DFT results

DFT-r2SCAN run on Mo3FePtN in P213 finished: DOS(E_F) (with SOC) = 0.57 per eV per atom
DFT-r2SCAN run on SrAgSn2 in Cmcm finished: DOS(E_F) (with SOC) = 0.39 per eV per atom
DFT-r2SCAN run on CoIr3 in Pmm2 finished: DOS(E_F) (with SOC) = 0.83 per eV per atom, SOC-corrected cohesive energy = 5.92 eV per atom
DFT-r2SCAN run on PdPt2Ga6 in P-3m1 finished: DOS(E_F) (with SOC) = 0.35 per eV per atom
DFT-r2SCAN run on UPd2Al3 in P6/mmm finished: DOS(E_F) (with SOC) = 0.40 per eV per atom
DFT-r2SCAN run on LaUBe26 in F432 finished: DOS(E_F) (with SOC) = 0.23 per eV per atom
DFT-r2SCAN run on CaAuAl in Pnma finished: DOS(E_F) (with SOC) = 0.36 per eV per atom
DFT-r2SCAN run on BaPt2SnSb in P21/m finished: DOS(E_F) (with SOC) = 0.44 per eV per atom
DFT-r2SCAN run on Ba3Au8Sn3 in C2/m finished: DOS(E_F) (with SOC) = 0.42 per eV per atom
DFT-r2SCAN run on AcPtGeO6 in P312 finished: DOS(E_F) (with SOC) = 0.23 per eV per atom
DFT-r2SCAN run on Mn4Pd3Au8 in P4/mmm finished: DOS(E_F) (with SOC) = 0.32 per eV per atom
r2SCAN+rVV10 run on CsRb2NpBr8 in P2/m finished: DOS(E_F) (with SOC) = 0.33 per eV per atom
DFT-r2SCAN run on La3Ir4Si4 in Immm finished: DOS(E_F) (with SOC) = 0.48 per eV per atom, SOC-corrected cohesive energy = 6.14 eV per atom
r2SCAN+rVV10 run on KTl3Np2Te6 in C2/m finished: DOS(E_F) (with SOC) = 0.41 per eV per atom
r2SCAN+rVV10 run on PdPtAuTe4 in Imma finished: DOS(E_F) (with SOC) = 0.36 per eV per atom
DFT-r2SCAN run on La2Co3IrP4 in P-4m2 finished: DOS(E_F) (with SOC) = 0.47 per eV per atom, SOC-corrected cohesive energy = 5.14 eV per atom
DFT-r2SCAN run on Ba2PdAu4Ga3 in P-4m2 finished: DOS(E_F) (with SOC) = 0.44 per eV per atom
r2SCAN+rVV10 run on La5BiTe4 in I4/mmm finished: DOS(E_F) (with SOC) = 0.62 per eV per atom
DFT-r2SCAN run on Mg4Pt5Al in P4/mmm finished: DOS(E_F) (with SOC) = 0.26 per eV per atom, SOC-corrected cohesive energy = 4.54 eV per atom
r2SCAN+rVV10 run on La4AsP2Te in P2/m finished: DOS(E_F) (with SOC) = 0.27 per eV per atom
DFT-r2SCAN run on SrIrZnGa in R3m finished: DOS(E_F) (with SOC) = 0.44 per eV per atom
DFT-r2SCAN run on ScHf4S8 in R-3m finished: DOS(E_F) (with SOC) = 0.31 per eV per atom, SOC-corrected cohesive energy = 5.83 eV per atom
DFT-r2SCAN run on Y3Ni2AuIn3 in P-62m finished: DOS(E_F) (with SOC) = 0.58 per eV per atom
DFT-r2SCAN run on Y4Ru3Au in P4/mmm finished: DOS(E_F) (with SOC) = 0.47 per eV per atom